First-principles data

| formula | symmetry | case | functional | remark | result |
|---|---|---|---|---|---|
| Rh2O3(II)-type gallium oxide | - | Cr substituting for Ga ($\mathrm{Cr_{Ga}}$) | r2SCAN with HSE06 band edges | - | zero-phonon transition energy for electron capture by the q = +1 defect 2.39 eV; relaxation energy for electron capture in charge state +1 0.97 eV; average phonon energy for electron capture in charge state +1 76 meV; lower limit on the Huang–Rhys factor for electron capture by a center of charge +1 12.8; classical electron capture barrier ΔE$_b$ (initial charge +1) 0.52 eV; peak photon energy emitted if electron capture by the +1 charge state is radiative 1.42 eV |
| Ta$_2$W$_2$O$_{11}$ | R-3m, rhombohedral | vacant O site ($\mathrm{Va_{O}}$), Wyckoff site 18h, x = 0.16, y = 0.84, z = 0.08 | r2SCAN+rVV10 with HSE06 band edges | further charges may be stable | ZPL position for hole capture by a center of charge 0 3.19 eV; Franck–Condon shift for hole capture at charge 0 1.27 eV; average vibrational quantum for hole capture by a center of charge 0 48 meV; classical NMP hole-capture barrier (initial charge state 0) 0.73 eV; emission maximum assuming radiative hole capture by a center of charge 0 1.93 eV; luminescence band width at 300 K for capture of a hole by the defect with charge 0 0.68 eV |
| Na$_3$Sn$_2$ClF$_6$ | R-3c, rhombohedral | vacant F site ($\mathrm{Va_{F}}$) | r2SCAN with HSE06 band edges | - | ZPL position for hole capture by a center of charge 0 2.47 eV; Franck–Condon shift for hole capture at charge 0 1.20 eV; average vibrational quantum for hole capture by a center of charge 0 36 meV; lower limit on the Huang–Rhys factor for hole capture by a center of charge 0 33.6; classical NMP hole-capture barrier (initial charge state 0) 0.34 eV; emission maximum assuming radiative hole capture by a center of charge 0 1.27 eV |
| SrCuSF | P4/nmm, tetragonal | F-on-S antisite defect ($\mathrm{F_{S}}$) | r2SCAN with HSE06 band edges | - | ZPL position for hole capture by a center of charge 0 1.61 eV; Franck–Condon shift for hole capture at charge 0 0.98 eV; average vibrational quantum for hole capture by a center of charge 0 17 meV; lower limit on the Huang–Rhys factor for hole capture by a center of charge 0 59.5; classical NMP hole-capture barrier (initial charge state 0) 0.10 eV; emission maximum assuming radiative hole capture by a center of charge 0 0.63 eV |
| MgCd$_2$S$_3$ | Imm2, orthorhombic | S-on-Cd antisite defect ($\mathrm{S_{Cd}}$) | r2SCAN with HSE06 band edges | - | ZPL position for hole capture by a center of charge -1 1.93 eV; Franck–Condon shift for hole capture at charge -1 1.05 eV; emission maximum assuming radiative hole capture by a center of charge -1 0.88 eV; luminescence band width at 300 K for capture of a hole by the defect with charge -1 0.56 eV |
| magnesium selenate | Pnma, orthorhombic | H interstitial ($\mathrm{H_{i}}$) | r2SCAN with HSE06 band edges | - | ZPL position for hole capture by a center of charge 0 3.28 eV; Franck–Condon shift for hole capture at charge 0 2.14 eV; average vibrational quantum for hole capture by a center of charge 0 41 meV; lower limit on the Huang–Rhys factor for hole capture by a center of charge 0 51.7; classical NMP hole-capture barrier (initial charge state 0) 0.15 eV; emission maximum assuming radiative hole capture by a center of charge 0 1.14 eV |
| silicon diselenide | I4/mcm, tetragonal | B substituting for Si ($\mathrm{B_{Si}}$) | r2SCAN+rVV10 with HSE06 band edges | - | zero-phonon transition energy for electron capture by the q = 0 defect 1.56 eV; relaxation energy for electron capture in charge state 0 0.13 eV; peak photon energy emitted if electron capture by the 0 charge state is radiative 1.42 eV; luminescence band width at 300 K for capture of an electron by the defect with charge 0 0.20 eV |
| Bi$_6$Ti$_3$TeO$_{18}$ | P1, triclinic | vacant Te site ($\mathrm{Va_{Te}}$) | r2SCAN with HSE06 band edges | - | zero-phonon transition energy for electron capture by the q = -2 defect 2.03 eV; relaxation energy for electron capture in charge state -2 1.30 eV |